Computed values

When U2ReOs2 [#63] (spin-unpolarized) is calculated with r2SCAN, the shear modulus of elasticity is 92.9 GPa and the Young's modulus E is 247 GPa.